First-principles data

beta-arsenic(III) telluride [R-3m], -1.5% [0001] uniaxial strain by LDA => lowest zone-center optical phonon frequency (negative if imaginary) 47.50 cm-1
TiTaAl6 [C2/m] by PET-OMAD-S (machine-learned potential) => volume 15.6 Å³/atom
HfMoSi [Fmmm] by r²SCAN+SOC => E_form -0.51 eV atom⁻¹
Be3Cd2Zn2S7 [R3m] by r²SCAN (remark: without LO-TO splitting) => highest-frequency Γ mode without LO–TO splitting 639 cm-1
NaLi3Be2Te2S2 [Cm] by r²SCAN => volume 19.6 Å³/atom
Ga6AsSb5 [Pmm2] by PET-MAD-S 1.6 (machine-learned potential) => volume 27.8 Å³/atom
PtNi5 [P-6m2], +0.75% biaxial strain in the (0001) plane by MS-B86bl (remark: doubtful: the cell isn't fully relaxed) => DOS near E_F (about ±0.2 eV) 1.079 states/eV per atom, spin polarisation near the Fermi level -69.35 %, maximum site-projected spin moment 0.916 Bohr magnetons, strain-induced change in total energy -12.31 meV/atom, mean in-plane normal stress in the tension-positive convention 1.397 GPa
Ba3In2P4 [C2/c] by r²SCAN => relative permittivity ε_r (electronic contribution, averaged over directions) 8.409, n_∞ (orientational average) 2.900
K2SrSnS4 [I-42m], -4.5% (001) biaxial strain by r²SCAN+D3(BJ) => low-frequency dielectric constant 8.8
LuTi2Mn3 [P4/mmm] by GGA-PBEsol => volume 14.4 Å³/atom
ordered MgS0.5Te0.5 [I-42d], at 3 gigapascals by r²SCAN (remark: without LO-TO splitting) => highest-frequency Γ mode without LO–TO splitting 369 cm-1
ordered MgSe0.4Te0.6 [I-4m2], +0.8% [001] uniaxial strain by GGA-PBEsol => strain-induced change in total energy 0.108 meV/atom, uniaxial tensile stress (negative in compression) 0.145 GPa
Li2YAlSeS3 [Pm] by r²SCAN => low-frequency dielectric constant 22.4
Cu3Au-type TiPt3, +1% [111] uniaxial strain by WC => DOS near E_F (about ±0.2 eV) 0.438 states/eV per atom, average band velocity magnitude at E_F 2.495 10⁵ m/s
Mn2Fe [C2/c] by GGA-PBEsol => cell length a 7.361 Å, unit-cell parameter b 4.232 Å, unit cell dimension c 4.609 Å, mass per unit volume 9.053 g/cm3, avg. NN distance r_NN 2.365 Å, β angle of the conventional unit cell 122.1 °
Zr2TiSn [P4/mmm] by WC => DOS near E_F (about ±0.4 eV) 1.334 states/eV per atom
ordered Mg0.5Zn0.5Pd [Cmmm] by r²SCAN => E_form -0.66 eV atom⁻¹
InGaAlP3 [Pmm2] by HSE06 => calculated electronic band gap 2.23 eV
Mg3PtSi3Ge2 [P-62m], constrained to the Mg3PtGa3Ge2 lattice by HISS => DOS near E_F (about ±0.2 eV) 0.246 states/eV per atom
GeN [Pnnm] by TASK => calculated electronic band gap 1.77 eV
Sc2NbZn [P4/mmm] by PET-MAD-S 1.6 (machine-learned potential) => bulk modulus B_0 83 GPa
Sc6WO12 [R-3] by HSE06+BSE => lowest direct exciton binding energy 1.055 eV, lowest dipole-allowed exciton energy 4.200 eV, real part of the complex refractive index at 589 nm with excitonic effects 2.313
ZnHOF [Cm] by GGA-PBEsol => highest Γ-point phonon frequency of the simulation cell 3153 cm-1
In2Ge2ScGaSe6 [C2] by GGA-PBEsol => DOS near E_F (about ±0.4 eV) 0.278 states/eV per atom